DFT results

- HfO2 (Pca21), C on O's site next to Si on Hf's site, charge +2, at a 4-fold site of O, C1 symmetry, local vibrational mode: the 2nd highest of 3: r2SCAN (remark: the structure may be metastable in r2SCAN) fraction of the mode's kinetic energy on one O atom 1.64 Å from the defect Si atom 0.38, fraction of the mode's kinetic energy localized on the defect's Si atom 0.35, fraction of the mode's kinetic energy on one O atom 1.68 Å from the defect Si atom 0.10, fraction of the mode's kinetic energy localized on the defect's C atom 0.08
- 4H-SiC, magnesium-for-silicon substitution next to a vanadium-for-silicon substitution, 4H polytype, charge -1, Cs symmetry, local vibrational mode: the 2nd highest of 5, mostly of atoms other than the defect's Mg, in a phonon gap: r2SCAN (remark: the structure may be metastable in r2SCAN) squared amplitude of the normalized mass-weighted eigenvector on a C atom close to the defect 0.27, fraction of the mode's kinetic energy on a C atom 2.07 Å from the defect's Mg atom 0.26, squared amplitude of the normalized mass-weighted eigenvector on a V atom close to the defect 0.03, fraction of the mode's kinetic energy localized on the defect's Mg atom 0.03
- sapphire (Al₂O₃), carbon–yttrium defect pair (C_Al–Y_Al), charge -1, C1 symmetry, local vibrational mode: the highest of 2 found about its light atoms: r2SCAN (remark: the structure may be metastable in r2SCAN) fraction of the mode's kinetic energy localized on the defect's C atom 0.72, fraction of the mode's kinetic energy on one O atom 1.46 Å from the defect C atom 0.12, fraction of the mode's kinetic energy on one O atom 1.49 Å from the defect C atom 0.06, fraction of the mode's kinetic energy on one O atom 1.52 Å from the defect C atom 0.04, vibration angle of the defect's C atom with respect to the c-axis 19 degrees
- cubic Y₂O₃, hafnium–oxygen defect pair (Hf_Y–Oᵢ), charge -1, C1 symmetry, local vibrational mode: the 3rd highest of 3, mostly of atoms other than the defect's O: r2SCAN (remark: may lie within the host's longitudinal optical band) normalised kinetic energy distribution (KED) weight in the mode for a neighbouring O atom 2.65 Å away from the defect's O 0.18, squared amplitude of the normalized mass-weighted eigenvector on an O atom close to the defect 0.07, normalised kinetic energy distribution (KED) weight in the mode for a neighbouring O atom 2.49 Å away from the defect's O 0.06, normalised kinetic energy distribution (KED) weight in the mode for a neighbouring O atom 2.58 Å away from the defect's O 0.06, normalised kinetic energy distribution (KED) weight in the mode for a neighbouring O atom 2.53 Å away from the defect's O 0.05, normalised kinetic energy distribution (KED) weight in the mode for a neighbouring O atom 2.71 Å away from the defect's O 0.04
- AlN, nitrogen–nitrogen defect pair (Nᵢ–Nᵢ), charge -2, Cs symmetry, local vibrational mode: the 2nd highest of 2, an asymmetric N-N-Al stretch: r2SCAN mode kinetic-energy fraction on the defect's N with the larger nearest N-N separation 0.49, normalised kinetic energy distribution (KED) weight in the mode for a neighbouring N atom 1.54 Å away from the defect's N 0.39, fraction of the mode's kinetic energy on one Al atom 1.77 Å from the defect N atom 0.06, angle of the motion from the c axis (for the defect's N with the longer distance to its nearest N) 68 degrees
- GaN, lithium–manganese defect pair (Li_Ga–Mn_Ga), charge -2, Cs symmetry, local vibrational mode: the highest of 8, mostly of atoms other than the defect's Li: r2SCAN (remark: may lie within the host's longitudinal optical band) kinetic energy distribution (KED) fraction for the more strongly contributing of 2 N atoms located 2.01 Å from the defect Li 0.24, KE(N)/KE(mode) for N at 2.01 Å from defect Li (lower ratio of 2 such atoms) 0.22, fraction of the mode's kinetic energy on one N atom 2.03 Å from the defect Li atom 0.15, fraction of the mode's kinetic energy on one N atom 2.13 Å from the defect Li atom 0.06
- zinc-blende GaAs (F-43m), C on As's site next to Te on As's site, charge 0, Cs symmetry, local vibrational mode: the 2nd highest of 3: r2SCAN fraction of the mode's kinetic energy localized on the defect's C atom 0.94, higher of the kinetic energy distribution (KED) fractions for the 2 gallium atoms 2.06 Å from the defect's carbon 0.03, lower of the kinetic energy distribution (KED) fractions for the 2 gallium atoms 2.06 Å from the defect's carbon 0.03, angle of the mode eigenvector to a ⟨110⟩ axis at the defect's carbon atom 1 degrees
- InP, magnesium–hydrogen defect pair (Mg_In–Hᵢ), charge 0, C3v symmetry, local vibrational mode: the 6th highest of 8, 2-fold degenerate, in a phonon gap: r2SCAN (remark: the cell may be too small) fraction of the mode's kinetic energy on a P atom 1.41 Å from the defect's H atom 0.40, fraction of the mode's kinetic energy localized on the defect's H atom 0.27, squared amplitude of the normalized mass-weighted eigenvector on an In atom close to the defect 0.04, higher of the kinetic energy distribution (KED) fractions for the 2 phosphorus atoms 2.46 Å from the defect's magnesium 0.03, lower of the kinetic energy distribution (KED) fractions for the 2 phosphorus atoms 2.46 Å from the defect's magnesium 0.02
- baddeleyite (ZrO₂), carbon–gallium defect pair (C_O–Ga_Zr), charge +1, at a 3-fold site of O, C1 symmetry, local vibrational mode: the 2nd highest of 2, an asymmetric O-C-O stretch: r2SCAN (remark: the structure may be metastable in r2SCAN) fraction of the mode's kinetic energy localized on the defect's C atom 0.53, kinetic energy distribution (KED) fraction for the more strongly contributing of 2 O atoms located 1.43 Å from the defect C 0.28, KE(O)/KE(mode) for O at 1.43 Å from defect C (lower ratio of 2 such atoms) 0.10
- cubic BAs (F-43m), C on As's site next to C on As's site, charge 0, Cs symmetry, local vibrational mode: the 12th highest of 12 found about its light atoms, in a phonon gap: r2SCAN (remark: the structure may be metastable in r2SCAN; further local modes may be missing) fraction of the mode's kinetic energy on a B atom 1.59 Å from the defect's C atom 0.45, modal KE fraction on the defect C with the smaller d_min(C–B) 0.21, E_kin(atom)/E_kin(mode) for the defect C farther from its nearest B 0.06, fraction of the mode's kinetic energy on a B atom 1.81 Å from the defect's C atom 0.05, fraction of the mode's kinetic energy on a B atom 1.73 Å from the defect's C atom 0.02, angle of the eigenvector on the defect's C relative to ⟨111⟩, for the C with the shorter nearest C–B separation 14 degrees
- ordered Hf₀.₅Zr₀.₅O₂ (Pc), carbon–tantalum defect pair (C_O–Ta_Hf), polar orthorhombic phase, Hf and Zr in alternate (001) planes, charge -3, at a 4-fold site of O, C1 symmetry, local vibrational mode: the only one: r2SCAN fraction of the mode's kinetic energy localized on the defect's C atom 0.84
- alpha-quartz GeO2 (P3121), N on O's site next to P on Ge's site, charge 0, C1 symmetry, local vibrational mode: the 7th highest of 7, in a phonon gap: r2SCAN fraction of the mode's kinetic energy on a Ge atom 1.75 Å from the defect's N atom 0.02
- diamond-cubic Ge (Fd-3m), N on Ge's site next to interstitial F, at the measured lattice, charge 0, C1 but nearly Cs symmetry, local vibrational mode: the 4th highest of 4: r2SCAN (remark: the structure may be metastable in r2SCAN) fraction of the mode's kinetic energy localized on the defect's N atom 0.81, fraction of the mode's kinetic energy on a Ge atom 1.79 Å from the defect's F atom 0.07, fraction of the mode's kinetic energy localized on the defect's F atom 0.06, angle of the mode eigenvector to a ⟨111⟩ axis at the defect's nitrogen atom 4 degrees
- A-La₂O₃, zirconium–hydrogen defect pair (Zr_La–Hᵢ), charge +2, C1 symmetry, local vibrational mode: the 3rd highest of 3 found about its light atoms, a bend or wag of H across its bond to O: r2SCAN (remark: the structure may be metastable in r2SCAN; further local modes may be missing) fraction of the mode's kinetic energy localized on the defect's H atom 0.96, fraction of the mode's kinetic energy on one O atom 0.99 Å from the defect H atom 0.02, vibration angle of the defect's H atom with respect to the c-axis 40 degrees
- zincblende Si₀.₅Ge₀.₅, boron–antimony defect pair (B_Si–Sb_Si), an ordered alloy, charge 0, Cs symmetry, local vibrational mode: the 3rd highest of 3: r2SCAN fraction of the mode's kinetic energy localized on the defect's B atom 0.92, fraction of the mode's kinetic energy on a Ge atom 2.15 Å from the defect's B atom 0.04, angle of the mode eigenvector to a ⟨111⟩ axis at the defect's boron atom 17 degrees
- bixbyite In₂O₃, aluminum–nitrogen defect pair (Al_In–N_O), charge +2, C1 symmetry, local vibrational mode: the 3rd highest of 3 found about its light atoms, in a phonon gap: r2SCAN fraction of the mode's kinetic energy localized on the defect's Al atom 0.16, normalised kinetic energy distribution (KED) weight of the In atom contributing more to the mode out of 2 nearby 0.11, fraction of the mode's kinetic energy localized on the defect's N atom 0.09, fraction of the mode's kinetic energy on one O atom 1.85 Å from the defect Al atom 0.08, fraction of the mode's kinetic energy on a nearby In atom (smaller contribution of 2 such atoms) 0.07, fraction of the mode's kinetic energy on one O atom 1.93 Å from the defect Al atom 0.04